Computed values

With DFT-PBEsol, we obtain for Ag4Ge2S4TeSe in Cm an energy of mixing ΔE_mix (reference states: Ag₂GeS₂Se and Ag₂GeS₂Te, both in space group Cmc21) of 3.159 meV per atom.